Calculated properties

At the DD-PBE0 on HSE06 geometries level, a silver interstitial (Ag<sub>i</sub>) in 4H-silicon carbide (4H polytype, charge 0, spin 1/2, about Cs symmetry, nucleus: Si with 4 C at 1.85 to 1.91 Å and 1 Si at 2.44 Å, 2.44 Å from the atom with the most spin) (remark: this charge is never the stable one; the isotropic part lacks core polarization) shows an A<sub>iso</sub>(²⁹Si) of -25.0 MHz and a ²⁹Si dipolar hyperfine coupling T (A∥ = a<sub>iso</sub> + 2T) of -0.78 MHz.
According to r2SCAN on HSE06 geometries, a selenium–oxygen defect pair (Se<sub>Si</sub>–O<sub>i</sub>) in silicon (Si) (charge +1, spin 1/2, about Cs symmetry, nucleus: Si with 3 Si at 2.33 to 2.35 Å and 1 Se at 2.59 Å, with the most spin, mean of 2 alike) (remark: probably depends on the cell's size; the isotropic part lacks core polarization) has an A<sub>iso</sub>(²⁹Si) of -66.1 MHz and a ²⁹Si dipolar hyperfine coupling T (A∥ = a<sub>iso</sub> + 2T) of -18.3 MHz.